Computed values

| Compound | Symmetry | System | Functional | Remark | m_e* [m₀] |
|---|---|---|---|---|---|
| Mg₂Cd₅S₆Se | R3m, No. 160 | - | AK13 | - | 0.35 |
| Zn₄CdS₂Se₃ | R3m, No. 160 | +2.4% isotropic strain within the (0001) plane | PBEsol | - | 0.10 |
| BiMg₂PO₆ | Cmcm, No. 63 | - | HSE06 | - | 0.82 |
| Sb₂S₃ | R3̄c, No. 167 | - | r2SCAN | - | 0.29 |
| Ga₄CO₄ | Cmc2₁, No. 36 | with the lattice vectors of Al₄CO₄ | LDA | - | 0.31 |
| InAl3P3Sb | Pmm2 | -1% uniaxial strain along [001] | PBEsol | doubtful | 0.29 |
| ordered Mg₀.₅Zn₀.₅Se | P3m1, No. 156 | - | WC | - | 0.12 |
| Ca₃PbO₄ | Pm3̄m, No. 221 | - | SCAN+rVV10 | - | 0.72 |
| HfZrSeS5 | Pm | - | rev-vdW-DF2 | - | 0.37 |
| Zn₇CdS₆Se₂ | P3m1, No. 156 | - | AK13 | - | 0.30 |
| C₆H₁₆I₂N₂Pd | C2/c, No. 15 | at 1 GPa | r²SCAN-L | - | 1.13 |
| CdPb₄S₅ | I4, No. 79 | - | PBEsol | - | 0.20 |
| BaAl2O4 | P6322 | -1.2% biaxial strain in the (0001) plane | PBEsol | - | 0.43 |
| TaZnAgO₄ | I4̄, No. 82 | - | r2SCAN | - | 0.53 |
| CaBaNH | P6₃mc, No. 186 | +1.2% strain applied along the [0001] axis | HSE06 | - | 2.40 |
| monoclinic TaInO₄ | - | - | r2SCAN | - | 1.05 |
| AgK₅O₂Se | P4/mmm, No. 123 | - | AM05 | - | 0.52 |
| Y2C3N6 | C2/m | - | vdW-DF3-opt1 | - | 0.79 |
| Hf₂Ba₃Se₇ | I4/mmm, No. 139 | - | r2SCAN | - | 0.24 |
| alpha-TeO2 | P41212 | +3% biaxial strain in the (001) plane, other dimensions held | PBEsol | - | 0.81 |
| TeAsI | P2₁/m, No. 11 | +2.4% isotropic strain within the (100) plane | rev-vdW-DF2 | doubtful | 0.18 |
| stannite Cu2CdSiTe4 | I-42m | +1.2% biaxial strain in the (110) plane | HSE06 | doubtful: the k-points may have missed a band edge, or a crossing of bands | 0.12 |
| Na3MnO4 | I-42m | - | r2SCAN | - | 2.48 |
| B6As5Sb | Pm | -1% biaxial strain in the (100) plane | GLLB-SC | - | 0.30 |
| In₂LiTe₃I | Cm, No. 8 | - | PBEsol | - | 0.20 |
| C3I3N3 | R-3c | at 3 GPa | r²SCAN+rVV10 | - | 0.91 |
| LiAg3Cd2Ge2S4Se4 | C2 | - | r2SCAN | - | 0.15 |
| ZnCd₂Mg₂S₅ | R3m, No. 160 | - | r2SCAN | - | 0.29 |
| LiNaCsSb | P2₁/m, No. 11 | - | LDA | - | 0.17 |
| RbCdInCl6 | P312 | - | HSE06 | - | 0.59 |
| C₇H₅Br₂NO₂ | P1̄, No. 2 | -1% strain applied along the [001] axis | r²SCAN+rVV10 | doubtful | 5.23 |
| Tl₂O₂ClBr | Pmm2, No. 25 | - | r²SCAN+D3(BJ) | - | 0.24 |